{"formula": "ZrSnSeS3", "case": "sheet", "xc": "DFT-PBEsol", "remark": "doubtful: it includes the strain energy of another functional's geometry", "enthalpy of mixing from the two-dimensional end members ZrSnSe4 and ZrSnS4 of the same structure type [meV/atom]": -0.583}
{"formula": "HfZrSe2Te2", "sg": "P2/m", "xc": "PBE+D3(BJ)", "a [Å]": 6.421, "b lattice parameter [Å]": 3.755, "lattice parameter c [Å]": 6.592, "density [g/cm^3]": 7.138, "average nearest-neighbor distance [Å]": 2.741, "angle β between the conventional lattice vectors a and c [°]": 91.72}
{"formula": "(001)-oriented fcc Al surface", "case": "6.0 Å thick film", "xc": "DFT-PBE", "remark": "doubtful", "density of states within about 0.2 eV of the Fermi energy [states/eV per atom]": 0.379}
{"formula": "FePS3", "sg": "C2/m", "xc": "DFT (LDA)", "magnetization M [Bohr magnetons per atom]": 0.67}